Calculated properties

[HSE06 on r²SCAN geometries] amorphous In-Ga-Zn oxide (In:Ga:Zn = 1:3:2), O atom (bonded to 1 In and 3 Zn; 3.34 Å from the defect) at interstitial H (charge -1; as H on metal; nearest metals Zn at 1.7 Å, In at 1.8 Å, Ga at 2.8 Å, In at 3.2 Å and Zn at 3.2 Å) (remark: such values missed their lab check; a learned potential made the glass; the structure isn't a minimum in HSE06; usually not the lowest form at this charge): ¹⁷O NMR quadrupolar coupling parameter C_Q = 1.87 MHz
[HSE06 on r²SCAN geometries] a-InGaZnO (In:Ga:Zn = 1:3:6), O atom (bonded to 4 Zn; 3.83 Å from the defect) at an O vacancy (charge +2; the missing O was bonded to 1 Ga and 2 Zn; nearest metals Zn at 1.9 Å, Ga at 2.4 Å, Zn at 2.5 Å, Ga at 2.8 Å and Zn at 3.6 Å) (remark: such values missed their lab check; a learned potential made the glass; the sign means little, as η is near 1): ¹⁷O NMR quadrupolar coupling parameter C_Q = -2.44 MHz
[LAK on r²SCAN geometries] InGaZnO4 in the amorphous state, O atom (bonded to 1 In, 1 Ga and 1 Zn; 2.65 Å from the defect) at interstitial H (charge -1; as H on metal; nearest metals Ga at 1.8 Å, In at 2.0 Å, Zn at 2.3 Å, Ga at 2.9 Å and In at 3.2 Å) (remark: such values missed their lab check; a learned potential made the glass; usually not the lowest form at this charge; includes a lasting rearrangement of the glass): ¹⁷O NMR quadrupolar coupling parameter C_Q = 5.10 MHz
[r2SCAN meta-GGA] In2O3 in the amorphous state, O atom (bonded to 4 In at 2.10 to 2.51 Å), non-defective cell, melt-quench realization 3 (remark: such values missed their lab check; a learned potential made the glass): ¹⁷O NMR quadrupolar coupling parameter C_Q = 3.16 MHz, EFG tensor asymmetry = 0.21
[r2SCAN meta-GGA] a-InGaZnO (In:Ga:Zn = 2:1:1), O atom (bonded to 3 In and 1 Ga; 3.89 Å from the defect) at interstitial H (charge +1; as a hydroxyl; nearest metals Ga at 2.4 Å, In at 2.5 Å, Zn at 2.6 Å, In at 2.6 Å and Zn at 3.0 Å) (remark: such values missed their lab check; a learned potential made the glass): ¹⁷O NMR quadrupolar coupling parameter C_Q = 1.89 MHz, EFG tensor asymmetry = 0.79
[LAK on r²SCAN geometries] amorphous In-Ga-Zn oxide (In:Ga:Zn = 1:2:1), O atom (bonded to 1 In and 2 Ga; 2.73 Å from the defect) at an O vacancy holding one H (charge -1; as H on metal; the missing O was bonded to 1 In, 2 Ga and 1 Zn; nearest metals Zn at 1.8 Å, In at 2.2 Å, Ga at 2.4 Å, Ga at 3.1 Å and Zn at 3.4 Å) (remark: such values missed their lab check; a learned potential made the glass; it may ionize in a larger cell; metals trap two of the electrons, and in HSE06 such forms are almost never as stable as charge +1): ¹⁷O NMR quadrupolar coupling parameter C_Q = 5.07 MHz
[HSE06 on r²SCAN geometries] a-InGaZnO (In:Ga:Zn = 3:1:1), O atom (bonded to 4 In; 3.29 Å from the defect) at interstitial H (charge -1; as a hydroxyl; nearest metals In at 2.6 Å, In at 2.6 Å, In at 3.2 Å, Ga at 3.3 Å and Zn at 3.7 Å) (remark: such values missed their lab check; a learned potential made the glass; metals trap two of the electrons, and in HSE06 such forms are almost never as stable as charge +1): ¹⁷O NMR quadrupolar coupling parameter C_Q = 1.90 MHz
[r2SCAN meta-GGA] amorphous In-Ga-Zn oxide (In:Ga:Zn = 5:1:6), O atom (bonded to 1 In, 1 Ga and 2 Zn; 3.45 Å from the defect) at interstitial H (charge +1; as a hydroxyl; nearest metals Zn at 2.6 Å, Ga at 2.7 Å, Zn at 2.8 Å, Zn at 2.8 Å and In at 2.9 Å) (remark: such values missed their lab check; a learned potential made the glass): ¹⁷O NMR quadrupolar coupling parameter C_Q = -2.00 MHz, EFG tensor asymmetry = 0.81